## non-crystalline In–Ga–Zn oxide with [In]:[Ga]:[Zn] = 1:3:2, nearest metal to an H on metal at an O vacancy holding one H (charge -1; with two electrons trapped on metals)
r²SCAN ΔSCF results
remark: not checked against measurements; a learned potential made the glass; without the cell's charged background, about 0.2 eV higher per unit of positive charge; some sites may ionize in a larger cell; some sites include a lasting rearrangement of the glass; most sites are probably less stable than at charge +1
ΔEB(Ga 2p) relative to the Ga average in the defect-free film (mean of 15 sites where the atom is Ga): -0.15 eV
minimum Ga 2p core-level shift (CLS) across 15 Ga sites, referenced to the mean Ga binding energy in the defect-free film: -0.46 eV
Ga 2p binding energy minus its mean over Ga atoms in the defect-free film, highest of 15 sites where the atom in question is Ga: 0.16 eV
mean core-level binding-energy shift ΔEB of Ga 2p (11 sites bonded to 3 O and 1 H, zero at the Ga average of the defect-free film): -0.19 eV
mean core-level binding-energy shift ΔEB of Ga 2p (4 sites bonded to 4 O and 1 H, zero at the Ga average of the defect-free film): -0.04 eV

## zinc-blende GaP, Be_Ga, charge -1, atom: Ga with 4 P at 2.35 to 2.37 Å, 3.8 Å from the defect
PBEsol ΔSCF on r²SCAN geometries results
remark: such values missed their lab check, which had only other elements; one k-point can split like atoms by about 0.3 eV
Ga 2p binding energy shift with respect to the pristine bulk: -0.32 eV

## amorphous gallium-zinc oxide (2:1 Ga:Zn), Ga atom (neighbours O at 1.81, 1.86 and 1.86 Å; H at 1.69 Å; nearest metal Ga at 3.01 Å; 1.69 Å from the defect) at an O vacancy holding one H (charge +1; as H on metal; the missing O was bonded to 3 Ga; nearest metals Ga at 1.8 Å, Ga at 1.9 Å, Ga at 2.8 Å, Ga at 3.5 Å and Ga at 3.7 Å)
LAK ΔSCF on r²SCAN geometries results
remark: not checked against measurements; a learned potential made the glass; includes a lasting rearrangement of the glass; without the cell's charged background, about 0.2 eV higher per unit of positive charge
Ga 2p core-level binding energy shift relative to the Ga average in the defect-free film: 0.66 eV

## a-HfO2 on a-InGaZnO4, Ga atom (bonded to 4 O at 1.93 to 2.12 Å; 1.5 Å from the defect's centre; 1.8 Å into the amorphous InGaZnO4 from the interface) at an O vacancy (charge 0; 0.9 Å into the amorphous InGaZnO4 from the interface) in a stack
HSE06 ΔSCF results
remark: atoms' shifts narrowly missed their lab check; one small model of the interface
gallium 2p binding energy minus its average over the interior of the amorphous InGaZnO4 lacking the defect: -0.70 eV

## amorphous indium-gallium oxide (1:5 In:Ga), Ga atom (neighbours O at 1.78, 1.82, 1.89 and 1.94 Å; nearest metal Ga at 2.66 Å; 3.71 Å from the defect) at an O vacancy (charge +2; the missing O was bonded to 2 In and 2 Ga; nearest metals Ga at 1.7 Å, Ga at 2.2 Å, In at 2.5 Å, In at 2.9 Å and Ga at 3.1 Å)
r²SCAN ΔSCF results
remark: not checked against measurements; a learned potential made the glass; includes a lasting rearrangement of the glass; without the cell's charged background, about 0.2 eV higher per unit of positive charge
Ga 2p core-level binding energy shift relative to the Ga average in the defect-free film: 0.61 eV

## α-Al2O3 [R-3c, #167], V_O-Ga_Al pair, charge -2, atom: Ga with 4 O at 2.13 to 2.73 Å and 3 Al at 2.33 to 2.65 Å, part of the defect
PBEsol ΔSCF on r²SCAN geometries results
remark: such values missed their lab check, which had only other elements
Ga 2p core-level shift with respect to Ga_Al in the 0 charge state: -2.68 eV

## non-crystalline In–Ga–Zn oxide with [In]:[Ga]:[Zn] = 2:3:1, Ga atom (neighbours O at 1.89, 1.91, 1.94, 1.94 and 2.19 Å; nearest metal Ga at 3.05 Å), defect-free, quenched sample 5
r²SCAN ΔSCF results
remark: not checked against measurements; a learned potential made the glass
Ga 2p core-level binding energy shift relative to the Ga average in the defect-free film: 0.28 eV

## amorphous indium-gallium oxide (1:2 In:Ga), Ga atom (neighbours O at 1.87, 1.90, 1.93, 2.01 and 2.01 Å; nearest metal Ga at 2.80 Å; 2.31 Å from the defect) at interstitial H (charge +1; as a hydroxyl; nearest metals Ga at 2.3 Å, In at 2.7 Å, Ga at 3.1 Å, In at 3.3 Å and Ga at 3.3 Å)
HSE06 ΔSCF on r²SCAN geometries results
remark: not checked against measurements; a learned potential made the glass; without the cell's charged background, about 0.2 eV higher per unit of positive charge
Ga 2p core-level binding energy shift relative to the Ga average in the defect-free film: 0.23 eV

## cubic GaAs, Se_As-Be_Ga pair, charge 0, atom: Ga with 3 As at 2.44 to 2.45 Å and 1 Se at 2.55 Å, 2.6 Å from the defect
HSE06 ΔSCF on r²SCAN geometries results
remark: such values missed their lab check, which had only other elements; one k-point can split like atoms by about 0.3 eV
Ga 2p binding energy shift with respect to the pristine bulk: 0.35 eV

## wurtzite GaN, H_i-V_N pair, charge +2, atom: Ga with 3 N at 1.88 Å, 2.3 Å from the defect
PBEsol ΔSCF on r²SCAN geometries results
remark: such values missed their lab check, which had only other elements; the H fills the vacancy
Ga 2p binding energy shift with respect to the pristine bulk: 1.45 eV

## amorphous indium-gallium oxide (1:1 In:Ga), Ga atom (with a share of the trapped electrons; neighbours O at 1.83, 1.85 and 1.85 Å; nearest metal In at 2.79 Å; 1.63 Å from the defect) at an O vacancy with one H 4.3 Å away (charge -1; as H on metal; the missing O was bonded to 1 In and 2 Ga; the metals nearest to the vacant site are Ga at 1.6 Å, Ga at 1.7 Å, In at 1.8 Å, Ga at 2.7 Å and Ga at 4.2 Å)
LAK ΔSCF on r²SCAN geometries results
remark: not checked against measurements; a learned potential made the glass; metals trap two of the electrons, and in HSE06 such forms are almost never as stable as charge +1; without the cell's charged background, about 0.2 eV higher per unit of positive charge
Ga 2p core-level binding energy shift relative to the Ga average in the defect-free film: -0.63 eV

## non-crystalline In–Ga–Zn oxide with [In]:[Ga]:[Zn] = 3:1:2, metal with a share of the trapped electrons at interstitial H (charge -1; with two electrons trapped on metals)
HSE06 ΔSCF on r²SCAN geometries results
remark: not checked against measurements; a learned potential made the glass; without the cell's charged background, about 0.2 eV higher per unit of positive charge; most sites may ionize in a larger cell; some sites include a lasting rearrangement of the glass; most sites are probably less stable than at charge +1
ΔEB(Ga 2p) relative to the Ga average in the defect-free film (mean of 7 sites where the atom is Ga): -0.72 eV
minimum Ga 2p core-level shift (CLS) across 7 Ga sites, referenced to the mean Ga binding energy in the defect-free film: -1.17 eV
Ga 2p binding energy minus its mean over Ga atoms in the defect-free film, highest of 7 sites where the atom in question is Ga: -0.22 eV

## amorphous In-Ga-Zn oxide (In:Ga:Zn = 1:1:4), metal with a share of the trapped electrons at an O vacancy (charge 0)
r²SCAN ΔSCF results
remark: not checked against measurements; a learned potential made the glass; some sites include a lasting rearrangement of the glass
ΔEB(Ga 2p) relative to the Ga average in the defect-free film (mean of 12 sites where the atom is Ga): -0.31 eV
minimum Ga 2p core-level shift (CLS) across 12 Ga sites, referenced to the mean Ga binding energy in the defect-free film: -0.62 eV
Ga 2p binding energy minus its mean over Ga atoms in the defect-free film, highest of 12 sites where the atom in question is Ga: 0.00 eV
1-standard-deviation spread of the Ga 2p XPS chemical shift over the 12 sites at which that atom is gallium: 0.16 eV

## non-crystalline In–Ga–Zn oxide with [In]:[Ga]:[Zn] = 4:1:1, metal atom (of those within 4 Å) whose 1s level changes most at interstitial H (charge +1)
HSE06 ΔSCF on r²SCAN geometries results
remark: not checked against measurements; a learned potential made the glass; without the cell's charged background, about 0.2 eV higher per unit of positive charge; some sites aren't minima in HSE06; some sites include a lasting rearrangement of the glass
ΔEB(Ga 2p) relative to the Ga average in the defect-free film (mean of 4 sites where the atom is Ga): 0.20 eV
minimum Ga 2p core-level shift (CLS) across 4 Ga sites, referenced to the mean Ga binding energy in the defect-free film: -0.52 eV
Ga 2p binding energy minus its mean over Ga atoms in the defect-free film, highest of 4 sites where the atom in question is Ga: 0.62 eV
ΔEB(In 3d) relative to the In average in the defect-free film (mean of 22 sites where the atom is In): 0.23 eV
minimum In 3d core-level shift (CLS) across 22 In sites, referenced to the mean In binding energy in the defect-free film: -0.40 eV
In 3d binding energy minus its mean over In atoms in the defect-free film, highest of 22 sites where the atom in question is In: 0.79 eV

## Al0.25Ga0.75N grown pseudomorphically on GaN(0001), Ga atom (bonded to 4 N at 1.94 to 1.96 Å; 3.4 Å from the defect's centre; 1.6 Å into the GaN from the interface at the N face (000-1) of GaN) at interstitial H (charge +1; 2.8 Å into the GaN from the interface at the N face (000-1) of GaN) in a stack
r²SCAN ΔSCF on HSE06 geometries results
remark: atoms' shifts narrowly missed their lab check; one small model of the interface; the alloy is an ordered stand-in
Ga 2p core-level shift (CLS) from the mean binding energy inside the GaN in the absence of the defect: 0.33 eV

## amorphous Ga2O3, Ga atom (with a share of the trapped electrons; neighbours O at 1.89, 1.90 and 1.90 Å; nearest metal Ga at 2.45 Å; 1.54 Å from the defect) at an O vacancy holding one H (charge -1; as H on metal; the missing O was bonded to 3 Ga; nearest metals Ga at 1.5 Å, Ga at 1.7 Å, Ga at 2.0 Å, Ga at 3.1 Å and Ga at 3.3 Å)
HSE06 ΔSCF on r²SCAN geometries results
remark: not checked against measurements; a learned potential made the glass; metals trap two of the electrons; without the cell's charged background, about 0.2 eV higher per unit of positive charge
Ga 2p core-level binding energy shift relative to the Ga average in the defect-free film: -0.81 eV

## As-terminated In0.5Ga0.5As(001)/Al2O3 heterostructure, Ga atom (bonded to 1 O at 1.81 Å and 3 As at 2.55 to 2.65 Å; bonded to the added O; 2.0 Å into the In0.5Ga0.5As from the interface) at an As dangling bond (backed by one Al, one Ga and one In) with O in place of the As (charge 0; 0.7 Å into the In0.5Ga0.5As from the interface) in a stack
PBEsol ΔSCF on HSE06 geometries results
remark: atoms' shifts narrowly missed their lab check; one small model of the interface; the alloy is an ordered stand-in
Ga 2p core-level shift (CLS) from the mean binding energy inside the In0.5Ga0.5As in the absence of the defect: 0.23 eV
initial-state contribution to the Ga 2p core-level shift relative to the mean line position inside defect-free In0.5Ga0.5As: -0.11 eV
contribution of final-state effects to the gallium 2p XPS peak shift from the mean position inside the In0.5Ga0.5As without the defect: 0.34 eV

## amorphous In-Ga-Zn oxide (In:Ga:Zn = 3:2:1), Ga atom (neighbours O at 1.81, 1.81, 1.86 and 1.94 Å; nearest metal Zn at 3.11 Å; 3.5 Å from the defect) at an O vacancy (charge +2; the missing O was bonded to 1 In and 2 Ga; nearest metals In at 1.9 Å, Ga at 2.2 Å, Ga at 2.7 Å, Ga at 3.4 Å and Ga at 3.5 Å)
r²SCAN ΔSCF results
remark: not checked against measurements; a learned potential made the glass; includes a lasting rearrangement of the glass; without the cell's charged background, about 0.2 eV higher per unit of positive charge
Ga 2p core-level binding energy shift relative to the Ga average in the defect-free film: -0.67 eV

## amorphous InGaZnO4 with a low mass density of 4.75 g cm⁻³, Ga atom (neighbours O at 1.82, 1.87, 2.04 and 2.12 Å; H at 1.69 Å; nearest metal Zn at 2.72 Å; 1.67 Å from the defect) at an O vacancy holding one H (charge +1; as H on metal; the missing O was bonded to 2 In and 1 Ga; nearest metals Ga at 1.7 Å, In at 2.2 Å, In at 2.3 Å, Ga at 3.0 Å and Zn at 3.1 Å)
HSE06 ΔSCF on r²SCAN geometries results
remark: not checked against measurements; a learned potential made the glass; without the cell's charged background, about 0.2 eV higher per unit of positive charge
Ga 2p core-level binding energy shift relative to the Ga average in the defect-free film: -0.14 eV

## 4H-SiC [P6_3mc, #186], C_i-Ga_Si pair, 4H polytype, charge +1, on the Si site with 4 C at 1.89 to 1.90 Å and the C site with 4 Si at 1.89 Å, atom: Ga with 5 C at 1.95 to 2.47 Å, part of the defect
r²SCAN ΔSCF results
remark: such values missed their lab check, which had only other elements
Ga 2p core-level shift with respect to Ga_Si in the -1 charge state: 1.52 eV
initial-state component of the Ga 2p XPS chemical shift, referenced to gallium substituting for silicon in the -1 charge state: 1.57 eV
Ga 2p XPS shift due to final-state effects (referenced to gallium substituting for silicon in the -1 charge state): -0.05 eV

## amorphous-Al2O3/β-Ga2O3(-201) stack, Ga atom (bonded to 5 O at 1.83 to 2.17 Å; 3.6 Å from the defect's centre; 0.2 Å into the β-Ga2O3 from the interface) at interstitial H (charge +1; 0.5 Å into the amorphous Al2O3 from the interface) in a stack
PBEsol ΔSCF on HSE06 geometries results
remark: atoms' shifts narrowly missed their lab check; one small model of the interface; the glass has partly ordered
Ga 2p XPS binding-energy shift relative to the mean peak position in defect-free β-Ga2O3: 0.48 eV
initial-state part of the Ga 2p shift (relative to the mean line inside the β-Ga2O3 without the defect): 0.50 eV
final-state (screening) part of the Ga 2p shift (relative to the mean line inside the β-Ga2O3 without the defect): -0.02 eV

## non-crystalline In–Ga–Zn oxide with [In]:[Ga]:[Zn] = 1:2:1, Ga atom (neighbours O at 1.82, 1.89 and 1.94 Å; H at 1.60 Å; nearest metal Zn at 3.19 Å; 1.6 Å from the defect) at an O vacancy holding one H (charge -1; as H on metal; the missing O was bonded to 1 In, 1 Ga and 1 Zn; nearest metals Ga at 1.8 Å, Zn at 2.1 Å, In at 2.6 Å, Zn at 3.0 Å and Ga at 3.2 Å)
HSE06 ΔSCF on r²SCAN geometries results
remark: not checked against measurements; a learned potential made the glass; it may ionize in a larger cell; metals trap two of the electrons, and in HSE06 such forms are almost never as stable as charge +1; without the cell's charged background, about 0.2 eV higher per unit of positive charge
Ga 2p core-level binding energy shift relative to the Ga average in the defect-free film: 0.27 eV

## amorphous indium-gallium oxide (3:1 In:Ga), Ga atom (with a share of the trapped electrons; neighbours O at 1.86, 1.91 and 2.00 Å; nearest metal In at 2.85 Å; 3.43 Å from the defect) at an O vacancy holding one H (charge -1; as H on metal; the missing O was bonded to 2 In and 2 Ga; nearest metals Ga at 1.8 Å, In at 2.3 Å, In at 2.6 Å, Ga at 3.4 Å and Ga at 3.5 Å)
HSE06 ΔSCF on r²SCAN geometries results
remark: not checked against measurements; a learned potential made the glass; the structure isn't a minimum in HSE06; it may ionize in a larger cell; metals trap two of the electrons, and in HSE06 such forms are almost never as stable as charge +1; includes a lasting rearrangement of the glass; without the cell's charged background, about 0.2 eV higher per unit of positive charge
Ga 2p core-level binding energy shift relative to the Ga average in the defect-free film: -0.91 eV

## Al2SiO5 on (0001) GaN, Ga atom (bonded to 3 N at 1.87 to 1.89 Å and 1 H at 1.95 Å; bonded to the added H; 3.4 Å into the GaN from the interface at the N face (000-1) of GaN) at interstitial H (charge +1; 5.4 Å into the GaN from the interface at the N face (000-1) of GaN) in a stack
r²SCAN ΔSCF on HSE06 geometries results
remark: atoms' shifts narrowly missed their lab check; one small model of the interface
ΔEB(Ga 2p) relative to the same atom in the defect-free system: 1.21 eV